Relaxed structures from a DFT study of Ca on Y's site in Y2O3 (Ia-3)

They can include metastable forms and reference structures, such as a clean host or a free molecule. Learned potentials proposed many of the starting structures, and made any amorphous part.

A periodic cell (CaO96Y63, charge -1), relaxed in HSE06:
160
Lattice="0 -10.5872 -10.5872 10.5872 0 10.5872 -10.5872 -10.5872 0" pbc="T T T"
O -1.606 -11.858 -9.428
O -4.134 -14.275 -9.316
O -6.562 -17.039 -8.982
Y -7.941 -18.528 -7.94
Y -4.948 -15.882 -7.941
Y -2.647 -13.234 -7.941
Y -0.347 -10.587 -7.94
O -6.559 -14.725 -6.894
O -4.023 -11.747 -6.9
O 1.267 -9.429 -6.899
O -6.457 -19.566 -6.56
O -4.14 -17.483 -6.563
O -1.16 -12.193 -6.565
O -3.688 -14.61 -6.453
O -8.979 -17.157 -6.448
O -1.601 -9.322 -6.45
Y -5.295 -13.235 -5.64
Y -0.001 -7.937 -5.639
Y -2.648 -16.229 -5.295
Y -7.945 -15.536 -5.295
Y -2.648 -10.934 -5.293
Y 2.645 -10.241 -5.295
Y -5.291 -18.534 -4.946
Y -0.002 -13.233 -4.946
O -3.688 -19.904 -4.128
O -6.899 -17.155 -4.134
O -1.608 -14.609 -4.144
O 1.603 -11.856 -4.133
O -3.689 -9.319 -4.135
O -1.162 -17.485 -4.028
O -6.452 -14.276 -4.026
O -4.138 -12.188 -4.028
O 1.159 -8.983 -4.02
O -1.154 -6.903 -4.018
O -4.025 -17.042 -3.691
O -9.311 -14.727 -3.685
O 1.266 -14.72 -3.69
O -1.27 -11.741 -3.692
O 4.024 -9.433 -3.686
Y -0.345 -5.293 -2.651
Y -2.647 -18.528 -2.647
Y -5.641 -15.88 -2.648
Y -0.354 -15.877 -2.646
Y -7.941 -13.234 -2.647
Y -2.65 -13.233 -2.645
Y 2.646 -13.234 -2.647
Y -4.949 -10.588 -2.643
Y 0.348 -10.59 -2.64
Y 5.647 -10.592 -2.648
Y -2.647 -7.941 -2.647
Y 2.649 -7.943 -2.645
O -1.269 -20.014 -1.603
O 1.268 -17.035 -1.608
O -4.026 -14.716 -1.633
O -6.57 -11.741 -1.609
O 4.027 -11.749 -1.604
O -1.267 -9.425 -1.609
O 1.273 -6.454 -1.605
O -1.161 -14.267 -1.291
O -9.429 -12.193 -1.268
O 1.165 -12.193 -1.271
O -4.14 -8.979 -1.276
O 6.455 -8.984 -1.266
O 4.139 -6.902 -1.269
O -1.156 -3.693 -1.265
O -1.606 -17.152 -1.166
O -6.903 -14.614 -1.163
O 3.69 -14.613 -1.161
O -3.694 -11.856 -1.163
O 1.607 -9.319 -1.154
O -1.606 -6.562 -1.158
O 6.901 -11.859 -1.15
Y -0.003 -18.522 -0.348
Y -5.287 -13.247 -0.339
Y 5.294 -13.235 -0.348
Y -0.002 -7.939 -0.347
Y 2.648 -16.228 0.002
Y -2.653 -15.527 0.017
Y -7.937 -10.932 0.001
Y 2.646 -10.942 0.004
Y -2.635 -10.249 0.007
Y 7.941 -10.239 0.001
Y 2.653 -5.642 0.003
Y -2.647 -4.947 -0.001
Y -5.293 -7.944 0.345
Y 0 -2.647 0.346
Y -0.017 -13.24 0.354
Y 5.297 -7.939 0.354
O -1.541 -11.817 1.104
O 1.632 -14.613 1.165
O -4.19 -14.34 1.229
O -6.903 -9.311 1.154
O 3.69 -9.321 1.161
O -3.693 -6.559 1.156
O 6.907 -6.585 1.161
O 1.601 -4.024 1.154
O 1.163 -17.49 1.267
O -6.457 -12.188 1.268
O 4.144 -12.195 1.272
O -1.166 -8.954 1.268
O 9.433 -8.986 1.269
O 1.161 -6.897 1.268
O -1.23 -14.777 1.541
O 1.291 -11.748 1.614
O -4.026 -9.425 1.6
O 6.565 -9.438 1.608
O 4.022 -6.46 1.606
O -1.271 -4.134 1.606
O 1.265 -1.156 1.601
Y 0.338 -15.874 2.634
Ca -2.647 -13.234 2.647
Y 2.644 -13.237 2.647
Y -0.354 -10.604 2.641
Y 4.945 -10.589 2.648
Y -2.648 -7.943 2.644
Y 2.646 -7.941 2.647
Y 7.941 -7.938 2.65
Y 0.348 -5.293 2.646
Y 2.649 -2.644 2.646
Y -5.632 -10.594 2.659
Y 5.647 -5.277 2.653
O 1.27 -9.422 3.688
O 9.319 -6.456 3.693
O -1.272 -6.443 3.686
O 4.002 -4.133 3.68
O -4.065 -11.691 3.753
O 1.162 -14.281 4.025
O 4.132 -8.985 4.025
O 6.458 -6.927 4.026
O 1.149 -3.686 4.022
O -1.104 -12.128 4.064
O 3.692 -11.857 4.14
O -1.614 -9.296 4.133
O 1.603 -6.56 4.132
O 3.66 -1.268 4.128
O 6.834 -4.065 4.189
Y -0.005 -7.942 4.939
Y 5.31 -2.641 4.94
Y -2.641 -10.941 5.277
Y 2.64 -10.239 5.291
Y 7.928 -5.632 5.287
Y 2.647 -4.94 5.289
Y -0.007 -13.222 5.632
Y 5.295 -7.942 5.64
O 3.685 -6.563 6.448
O 1.609 -11.854 6.457
O 8.987 -4.026 6.456
O 1.154 -8.98 6.562
O 4.127 -3.688 6.564
O 6.454 -1.614 6.585
O -1.268 -11.753 6.927
O 4.019 -9.428 6.898
O 6.56 -6.457 6.903
Y 0.346 -10.589 7.942
Y 2.644 -7.938 7.938
Y 4.945 -5.291 7.934
Y 7.943 -2.648 7.938
O 6.562 -4.14 8.986
O 4.134 -6.898 9.313
O 1.604 -9.314 9.428

A periodic cell (CaO96Y63, charge -1), relaxed in DD-r2SCAN (26.7% exact exchange):
160
Lattice="0 -10.5661 -10.5661 10.5661 0 10.5661 -10.5661 -10.5661 0" pbc="T T T"
O -1.604 -11.834 -9.408
O -4.126 -14.246 -9.297
O -6.549 -17.005 -8.963
Y -7.925 -18.491 -7.924
Y -4.94 -15.85 -7.924
Y -2.642 -13.208 -7.924
Y -0.344 -10.565 -7.924
O -6.546 -14.695 -6.88
O -4.015 -11.723 -6.885
O 1.265 -9.41 -6.885
O -1.158 -12.169 -6.551
O -6.444 -19.526 -6.547
O -4.132 -17.448 -6.549
O -8.961 -17.123 -6.434
O -3.681 -14.581 -6.44
O -1.598 -9.303 -6.436
Y -5.284 -13.208 -5.626
Y -0.001 -7.921 -5.625
Y -2.643 -16.195 -5.283
Y -7.929 -15.507 -5.283
Y -2.643 -10.91 -5.282
Y 2.64 -10.222 -5.284
Y -5.281 -18.497 -4.937
Y -0.002 -13.206 -4.937
O -3.68 -19.864 -4.119
O -6.885 -17.12 -4.125
O -1.605 -14.58 -4.135
O 1.599 -11.832 -4.124
O -3.682 -9.301 -4.127
O -1.159 -17.449 -4.019
O -6.44 -14.247 -4.017
O -4.13 -12.164 -4.02
O 1.157 -8.965 -4.011
O -1.152 -6.889 -4.009
O -4.018 -17.008 -3.683
O -9.293 -14.698 -3.676
O 1.263 -14.69 -3.682
O -1.267 -11.717 -3.684
O 4.016 -9.414 -3.678
Y -2.642 -18.491 -2.641
Y -5.628 -15.848 -2.642
Y -0.352 -15.845 -2.64
Y -7.925 -13.208 -2.641
Y -2.645 -13.206 -2.639
Y 2.641 -13.208 -2.641
Y -4.942 -10.567 -2.638
Y 0.345 -10.569 -2.634
Y 5.634 -10.571 -2.642
Y -2.642 -7.924 -2.641
Y 2.643 -7.927 -2.638
Y -0.343 -5.282 -2.644
O -1.267 -19.974 -1.599
O 1.265 -17.001 -1.604
O -4.018 -14.686 -1.629
O -6.557 -11.718 -1.606
O 4.019 -11.725 -1.6
O -1.265 -9.406 -1.605
O 1.271 -6.441 -1.601
O -1.159 -14.238 -1.287
O -9.411 -12.168 -1.265
O 1.162 -12.169 -1.267
O -4.132 -8.96 -1.273
O 6.441 -8.966 -1.263
O 4.131 -6.888 -1.265
O -1.155 -3.685 -1.262
O -1.604 -17.117 -1.162
O -6.89 -14.585 -1.16
O 3.682 -14.583 -1.158
O -3.687 -11.831 -1.161
O 1.604 -9.3 -1.151
O -1.603 -6.548 -1.155
O 6.887 -11.836 -1.147
Y -0.004 -18.484 -0.345
Y -5.277 -13.219 -0.335
Y 5.283 -13.209 -0.345
Y -0.002 -7.924 -0.343
Y 2.642 -16.193 0.002
Y -2.648 -15.496 0.017
Y -7.922 -10.908 0.001
Y 2.64 -10.918 0.005
Y -2.631 -10.23 0.007
Y 7.925 -10.221 0.001
Y 2.648 -5.629 0.004
Y -2.642 -4.939 0
Y -5.283 -7.928 0.343
Y 0 -2.641 0.344
Y -0.018 -13.213 0.354
Y 5.287 -7.923 0.352
O -1.541 -11.794 1.104
O 1.629 -14.584 1.164
O -4.181 -14.308 1.229
O -6.89 -9.292 1.152
O 3.682 -9.302 1.159
O 6.894 -6.571 1.159
O -3.686 -6.546 1.154
O 1.598 -4.016 1.152
O 1.16 -17.455 1.265
O -6.445 -12.163 1.265
O 4.135 -12.171 1.27
O 9.414 -8.967 1.267
O -1.164 -8.937 1.266
O 1.158 -6.883 1.267
O -1.229 -14.746 1.541
O 1.287 -11.724 1.612
O -4.019 -9.405 1.597
O 6.552 -9.419 1.605
O 4.015 -6.446 1.604
O -1.269 -4.126 1.604
O 1.262 -1.154 1.598
Y 0.335 -15.842 2.631
Ca -2.642 -13.208 2.642
Y 2.639 -13.21 2.644
Y -0.354 -10.583 2.636
Y 4.937 -10.567 2.643
Y -2.644 -7.927 2.64
Y 2.641 -7.925 2.642
Y 7.925 -7.922 2.645
Y 0.345 -5.282 2.641
Y 5.636 -5.266 2.648
Y 2.643 -2.639 2.641
Y -5.62 -10.573 2.653
O -4.056 -11.669 3.743
O 1.267 -9.403 3.68
O -1.27 -6.43 3.679
O 9.301 -6.444 3.687
O 3.995 -4.125 3.672
O 1.161 -14.252 4.019
O 4.124 -8.966 4.018
O 6.446 -6.912 4.018
O 1.147 -3.678 4.014
O -1.104 -12.107 4.056
O 3.684 -11.833 4.132
O -1.612 -9.278 4.125
O 1.6 -6.547 4.125
O 3.653 -1.265 4.12
O 6.823 -4.055 4.181
Y -0.005 -7.926 4.932
Y 5.299 -2.636 4.931
Y -2.636 -10.919 5.267
Y 2.634 -10.22 5.28
Y 7.913 -5.619 5.277
Y 2.642 -4.931 5.279
Y -0.007 -13.196 5.62
Y 5.284 -7.925 5.628
O 1.605 -11.831 6.444
O 3.678 -6.549 6.435
O 8.969 -4.018 6.445
O 1.151 -8.961 6.55
O 4.119 -3.679 6.551
O 6.441 -1.611 6.571
O -1.266 -11.729 6.913
O 4.011 -9.408 6.885
O 6.547 -6.443 6.89
Y 0.343 -10.568 7.926
Y 2.638 -7.922 7.923
Y 4.937 -5.28 7.918
Y 7.926 -2.643 7.923
O 6.549 -4.132 8.968
O 4.125 -6.884 9.295
O 1.601 -9.295 9.409

A periodic cell (CaO96Y63, charge -1), relaxed in r2SCAN:
160
Lattice="0 -10.6089 -10.6089 10.6089 0 10.6089 -10.6089 -10.6089 0" pbc="T T T"
O -1.61 -11.884 -9.448
O -4.145 -14.304 -9.333
O -6.578 -17.072 -8.999
Y -7.957 -18.566 -7.956
Y -4.961 -15.914 -7.956
Y -2.653 -13.261 -7.956
Y -0.345 -10.608 -7.956
O -6.575 -14.757 -6.908
O -4.03 -11.769 -6.914
O 1.272 -9.45 -6.913
O -6.468 -19.606 -6.576
O -4.151 -17.519 -6.578
O -1.16 -12.219 -6.579
O -8.997 -17.194 -6.458
O -3.695 -14.638 -6.464
O -1.605 -9.339 -6.46
Y -5.306 -13.261 -5.648
Y -0.001 -7.953 -5.647
Y -2.654 -16.259 -5.305
Y -7.961 -15.571 -5.305
Y -2.653 -10.953 -5.303
Y 2.651 -10.264 -5.306
Y -5.302 -18.572 -4.958
Y -0.002 -13.26 -4.958
O -1.612 -14.637 -4.154
O -3.695 -19.943 -4.138
O -6.913 -17.192 -4.144
O 1.606 -11.882 -4.143
O -3.696 -9.336 -4.145
O -1.162 -17.52 -4.033
O -6.464 -14.304 -4.031
O -4.149 -12.213 -4.034
O 1.159 -9.001 -4.026
O -1.155 -6.917 -4.023
O -4.032 -17.074 -3.697
O -9.329 -14.759 -3.691
O 1.27 -14.752 -3.697
O -1.274 -11.763 -3.699
O 4.031 -9.454 -3.693
Y -2.653 -18.566 -2.652
Y -5.65 -15.912 -2.653
Y -0.353 -15.909 -2.65
Y -7.957 -13.261 -2.652
Y 2.652 -13.261 -2.652
Y 5.656 -10.613 -2.653
Y -2.653 -7.957 -2.652
Y -0.343 -5.304 -2.655
Y -2.655 -13.26 -2.649
Y -4.962 -10.609 -2.648
Y 0.346 -10.612 -2.645
Y 2.654 -7.959 -2.649
O -1.274 -20.057 -1.606
O 1.272 -17.068 -1.611
O -4.033 -14.747 -1.635
O -6.586 -11.763 -1.612
O 4.033 -11.77 -1.607
O -1.272 -9.446 -1.612
O 1.278 -6.465 -1.607
O -1.162 -14.295 -1.294
O -9.451 -12.218 -1.272
O 1.165 -12.219 -1.274
O -4.151 -8.996 -1.28
O 6.465 -9.002 -1.27
O 4.15 -6.916 -1.272
O -1.157 -3.7 -1.269
O -1.61 -17.188 -1.165
O -6.917 -14.642 -1.162
O 3.697 -14.64 -1.161
O -3.702 -11.881 -1.163
O 1.611 -9.336 -1.154
O -1.61 -6.577 -1.158
O 6.915 -11.885 -1.15
Y -0.004 -18.559 -0.346
Y -5.298 -13.273 -0.336
Y 5.305 -13.262 -0.346
Y -0.002 -7.956 -0.344
Y 2.652 -16.258 0.002
Y -2.658 -15.56 0.018
Y -7.954 -10.952 0.001
Y 2.651 -10.961 0.005
Y -2.642 -10.273 0.008
Y 7.957 -10.263 0.001
Y 2.658 -5.651 0.004
Y -2.653 -4.96 0
Y -5.305 -7.96 0.343
Y 0 -2.652 0.345
Y -0.018 -13.267 0.354
Y 5.308 -7.955 0.353
O -1.549 -11.845 1.109
O 1.635 -14.641 1.167
O -4.197 -14.365 1.237
O -6.918 -9.328 1.155
O 3.697 -9.338 1.162
O -3.701 -6.574 1.157
O 6.922 -6.599 1.161
O 1.604 -4.031 1.155
O 1.162 -17.525 1.272
O -6.468 -12.212 1.272
O 4.154 -12.22 1.277
O -1.167 -8.973 1.273
O 9.454 -9.004 1.274
O 1.161 -6.911 1.274
O -1.237 -14.805 1.549
O 1.294 -11.77 1.619
O 6.58 -9.459 1.612
O -4.033 -9.446 1.604
O 4.029 -6.47 1.611
O -1.276 -4.144 1.61
O 1.269 -1.156 1.605
Y 0.335 -15.906 2.641
Y -0.354 -10.626 2.647
Ca -2.653 -13.261 2.653
Y 2.649 -13.264 2.654
Y -5.641 -10.616 2.664
Y 4.958 -10.61 2.654
Y -2.654 -7.959 2.65
Y 2.652 -7.957 2.653
Y 7.957 -7.954 2.655
Y 0.345 -5.303 2.652
Y 5.658 -5.287 2.658
Y 2.654 -2.65 2.651
O 1.274 -9.443 3.695
O -1.277 -6.455 3.694
O 9.336 -6.468 3.702
O 4.009 -4.144 3.687
O -4.069 -11.717 3.757
O 1.163 -14.31 4.033
O 4.143 -9.002 4.032
O 6.47 -6.94 4.033
O 1.15 -3.693 4.029
O -1.109 -12.157 4.068
O -1.619 -9.314 4.144
O 1.606 -6.575 4.144
O 3.668 -1.272 4.139
O 3.699 -11.882 4.151
O 6.852 -4.068 4.197
Y -0.005 -7.958 4.953
Y 5.321 -2.647 4.951
Y -2.647 -10.963 5.288
Y 2.645 -10.263 5.302
Y 7.945 -5.641 5.298
Y 2.653 -4.952 5.301
Y -0.008 -13.25 5.641
Y 5.306 -7.957 5.65
O 1.612 -11.88 6.468
O 3.692 -6.577 6.459
O 9.005 -4.032 6.468
O 1.154 -8.997 6.578
O 4.139 -3.694 6.58
O 6.465 -1.618 6.599
O -1.273 -11.775 6.941
O 4.025 -9.449 6.913
O 6.575 -6.467 6.917
Y 0.344 -10.611 7.958
Y 2.649 -7.954 7.955
Y 4.957 -5.301 7.951
Y 7.959 -2.653 7.955
O 6.577 -4.15 9.004
O 4.144 -6.912 9.331
O 1.607 -9.331 9.449

A periodic cell (CaO192Y127, charge -1), relaxed in r2SCAN:
320
Lattice="-10.6089 10.6089 10.6089 -10.6089 -10.6089 -10.6089 10.6089 -10.6089 10.6089" pbc="T T T"
O -9.342 -11.766 -9.005
O -9.34 -9.448 -6.914
O -6.941 -11.881 -6.47
O -9.002 -6.578 -6.463
Y -10.611 -7.955 -5.65
Y -7.958 -10.264 -5.308
Y -13.263 -5.649 -5.304
Y -5.301 -7.964 -4.959
O -9.005 -11.88 -4.143
O -6.913 -6.58 -4.145
O -6.471 -14.303 -4.028
O -4.145 -12.225 -4.009
O -9.453 -8.997 -4.03
O -11.773 -6.913 -4.033
O -4.033 -17.078 -3.69
O -6.58 -9.453 -3.694
O -14.643 -6.466 -3.7
O -4.029 -6.464 -3.694
O -9.335 -4.146 -3.697
Y -7.955 -13.259 -2.656
Y -10.265 -10.606 -2.652
Y -4.954 -10.612 -2.655
Y -7.957 -7.956 -2.652
Y -5.65 -5.307 -2.653
Y -18.563 -2.65 -2.65
Y -2.652 -2.653 -2.652
Y -10.961 -5.301 -2.649
Y -13.264 -2.651 -2.649
Y -7.96 -2.654 -2.648
O -4.033 -14.759 -1.604
O -6.579 -11.767 -1.607
O -9.335 -6.46 -1.61
O -14.642 -4.138 -1.636
O -4.029 -4.147 -1.609
O -4.142 -9 -1.271
O -6.462 -6.916 -1.275
O -11.77 -3.688 -1.295
O -9.443 -1.61 -1.276
O -1.61 -17.19 -1.157
O -9.002 -9.333 -1.159
O -12.22 -6.58 -1.166
O -1.607 -6.578 -1.158
O -6.909 -4.033 -1.161
O -14.31 -1.272 -1.164
O -3.694 -1.275 -1.159
O -3.696 -11.884 -1.149
Y -5.304 -13.262 -0.347
Y -10.613 -7.949 -0.345
Y -15.906 -2.664 -0.335
Y -5.305 -2.653 -0.345
Y -2.652 -15.569 -0.001
Y -7.957 -10.952 -0.001
Y -2.651 -10.264 0
Y -7.957 -5.649 0.004
Y -13.268 -4.95 0.018
Y -2.651 -4.96 0
Y -7.96 -0.351 0.004
Y -18.562 -0.345 0.002
Y -0.001 -13.262 0.346
Y -5.304 -7.958 0.345
Y 0.001 -2.651 0.345
Y -10.628 -2.658 0.354
O -12.157 -1.236 1.108
O -3.697 -17.188 1.159
O -1.607 -11.883 1.16
O -6.912 -9.335 1.159
O -14.297 -6.599 1.16
O -3.694 -6.579 1.159
O -8.973 -4.032 1.166
O -14.806 -3.757 1.236
O -1.613 -1.274 1.159
O -1.161 -19.609 1.274
O 1.156 -17.521 1.274
O -4.146 -14.304 1.275
O -6.464 -12.218 1.274
O -11.764 -9.005 1.273
O -1.158 -8.999 1.276
O -9.445 -6.918 1.272
O 1.159 -6.914 1.276
O -4.145 -3.697 1.274
O -17.078 -1.604 1.272
O -6.454 -1.609 1.275
O -11.846 -4.196 1.548
O -1.275 -14.754 1.612
O -9.335 -11.768 1.608
O 1.275 -11.768 1.611
O -4.029 -9.45 1.611
O -6.575 -6.466 1.61
O -1.276 -4.145 1.609
O -9.314 -1.16 1.617
O -14.642 1.164 1.604
O -4.031 1.159 1.609
Y -10.274 -5.296 2.641
Y -10.963 -0.018 2.646
Y -4.961 -15.914 2.651
Y 0.345 -15.914 2.653
Y -2.653 -13.261 2.652
Y 2.652 -13.261 2.654
Y -5.651 -10.608 2.651
Y -0.345 -10.608 2.654
Y -13.261 -7.954 2.654
Y -7.959 -7.954 2.654
Y -2.651 -7.957 2.653
Y 2.656 -7.954 2.655
Y -15.56 -5.286 2.659
Y -4.959 -5.304 2.654
Y 0.346 -5.304 2.652
Y -18.563 -2.65 2.652
Ca -13.262 -2.652 2.652
Y -7.96 -2.654 2.653
Y -2.653 -2.652 2.652
Y -16.249 -0.008 2.664
Y -5.652 0 2.653
Y -0.346 0 2.651
Y -18.565 2.649 2.65
Y -13.262 2.649 2.65
Y -7.961 2.65 2.65
Y -2.654 2.652 2.652
O -1.276 -17.072 3.694
O -4.031 -11.768 3.692
O -9.333 -9.452 3.695
O 1.273 -9.451 3.698
O -11.881 -6.469 3.701
O -1.275 -6.463 3.695
O -6.573 -4.147 3.701
O -4.03 -1.159 3.696
O -9.333 1.166 3.694
O -14.678 -1.108 3.757
O 1.158 -14.304 4.03
O -1.159 -12.217 4.029
O -6.462 -9.001 4.03
O -4.145 -6.913 4.031
O -9.445 -3.701 4.033
O 1.149 -3.695 4.03
O -1.161 -1.607 4.03
O -17.078 1.614 4.032
O -6.465 1.61 4.029
O -14.759 3.701 4.032
O -4.148 3.695 4.028
O -3.698 -14.639 4.144
O -6.914 -11.883 4.144
O 3.695 -11.885 4.148
O -1.609 -9.334 4.146
O 1.606 -6.579 4.147
O -3.693 -4.03 4.146
O -11.717 -1.548 4.068
O -6.909 -1.272 4.15
O -12.226 1.295 4.144
O -1.612 1.275 4.145
O -9.001 4.034 4.141
O -8.995 -6.585 4.151
O -14.366 -4.068 4.197
Y -5.305 -13.26 4.959
Y -10.611 -7.952 4.959
Y 0.001 -7.957 4.961
Y -5.306 -2.653 4.96
Y -15.896 -2.646 4.951
Y -10.613 2.649 4.953
Y 2.652 -15.57 5.306
Y -2.653 -10.953 5.306
Y -7.957 -10.262 5.305
Y 2.651 -10.264 5.307
Y -13.273 -5.64 5.296
Y -2.652 -5.65 5.305
Y -7.962 -4.959 5.303
Y 2.655 -4.953 5.301
Y -13.256 -0.354 5.286
Y -2.654 -0.344 5.305
Y -7.965 0.345 5.301
Y -13.262 4.958 5.304
Y 5.307 -7.957 5.649
Y 0 -2.651 5.65
Y -10.618 -2.641 5.64
Y -5.308 2.652 5.649
Y -0.001 -13.26 5.651
Y -5.305 -7.956 5.651
O -1.61 -14.638 6.454
O -9.001 -11.883 6.461
O 1.61 -11.884 6.464
O -3.695 -9.332 6.461
O -6.912 -6.579 6.465
O 3.694 -6.579 6.461
O -12.213 -4.032 6.469
O -1.611 -4.029 6.463
O -8.995 -1.272 6.469
O -14.304 1.276 6.471
O -3.699 1.274 6.462
O -6.917 4.03 6.461
O -6.466 -14.303 6.574
O 4.146 -14.307 6.578
O -4.148 -12.212 6.572
O 6.463 -12.22 6.58
O -9.449 -9.002 6.579
O 1.158 -9.001 6.58
O -11.763 -6.919 6.585
O -1.159 -6.911 6.578
O -6.462 -3.694 6.581
O -4.146 -1.608 6.579
O -9.453 1.611 6.579
O -11.767 3.698 6.579
O -1.273 -11.763 6.908
O 4.029 -9.452 6.916
O -6.579 -9.448 6.912
O -4.031 -6.461 6.913
O -9.329 -4.151 6.919
O 1.27 -4.141 6.913
O -11.881 -1.166 6.941
O -1.277 -1.157 6.914
O -6.581 1.159 6.912
O -9.336 6.463 6.912
Y 4.959 -5.3 7.95
Y -10.263 -10.609 7.956
Y -4.96 -10.61 7.961
Y 0.345 -10.613 7.964
Y 5.649 -10.61 7.958
Y -13.26 -7.955 7.954
Y -7.957 -7.957 7.957
Y -2.655 -7.958 7.96
Y 2.652 -7.957 7.957
Y -10.955 -5.303 7.952
Y -5.652 -5.304 7.957
Y -0.346 -5.303 7.956
Y -13.26 -2.653 7.954
Y -7.96 -2.654 7.955
Y -2.653 -2.651 7.957
Y -10.265 -0.003 7.957
Y -4.961 0.002 7.957
Y -13.26 2.648 7.954
Y -7.957 2.652 7.957
Y -2.655 2.656 7.96
Y -10.953 5.303 7.957
Y -5.65 5.308 7.956
O -6.586 -11.763 8.994
O 4.033 -11.772 9
O -1.273 -9.444 8.995
O -9.335 -6.465 9.002
O 1.274 -6.461 8.997
O -4.031 -4.144 9
O -6.579 -1.158 9.002
O -11.881 1.162 9.005
O -1.276 1.16 8.999
O -9.334 4.145 9.001
O -4.151 -8.994 9.328
O 6.462 -9.002 9.336
O -6.466 -6.911 9.335
O 4.145 -6.912 9.333
O -11.766 -3.701 9.342
O -1.16 -3.693 9.334
O -9.448 -1.61 9.339
O 1.157 -1.606 9.335
O -4.147 1.607 9.335
O -6.461 3.694 9.334
O -11.769 6.913 9.334
O -9.453 8.999 9.333
O -9.002 -9.335 9.448
O -1.611 -6.574 9.448
O 3.694 -4.029 9.449
O -3.696 -1.274 9.45
O -6.919 6.577 9.445
O 1.61 -9.334 9.453
O -6.913 -4.03 9.453
O -8.998 1.275 9.453
Y -10.609 -7.957 10.262
Y -0.004 -7.956 10.264
Y -5.306 -2.651 10.263
Y -10.607 2.653 10.264
Y -2.641 -10.273 10.617
Y 7.955 -10.263 10.609
Y -7.958 -5.651 10.609
Y 2.652 -5.649 10.606
Y -2.654 -4.959 10.609
Y -7.956 -0.345 10.61
Y -2.652 0.347 10.61
Y -7.95 4.959 10.613
Y -5.304 -7.961 10.954
Y 5.302 -7.957 10.953
Y 0 -2.651 10.953
Y -5.301 2.655 10.96
O -6.92 -9.328 11.763
O 3.697 -9.335 11.767
O -3.702 -6.572 11.766
O -9 -4.03 11.769
O 1.609 -4.028 11.766
O -1.609 -1.275 11.768
O -6.914 1.271 11.772
O -9.006 6.577 11.764
O -1.167 -8.972 11.881
O 1.161 -6.909 11.88
O -4.146 -3.692 11.883
O -6.464 -1.611 11.885
O -6.581 -6.461 12.219
O 4.03 -6.462 12.215
O -1.275 -4.144 12.216
O -4.03 1.149 12.218
O -6.581 4.138 12.219
Y -4.961 -5.306 13.261
Y 0.345 -5.305 13.26
Y -2.653 -2.652 13.261
Y 2.652 -2.652 13.26
Y -5.65 0.001 13.263
Y -0.345 0.001 13.262
O -1.276 -6.454 14.304
O -6.58 -4.145 14.305
O 4.029 -4.145 14.302
O -4.031 -1.16 14.307
O -6.6 6.465 14.297
O 1.158 -3.694 14.638
O -1.159 -1.612 14.639
O -6.466 1.604 14.643
O -4.139 3.668 14.642
O -3.696 -4.029 14.755
O -1.604 1.268 14.757
Y -5.305 -2.653 15.569
Y 2.651 -4.959 15.912
Y -2.651 -0.345 15.914
Y 0 -2.653 16.259
O -1.61 -4.03 17.073
O -3.695 1.27 17.075
O -1.274 -1.16 17.523
O -1.275 1.157 19.61
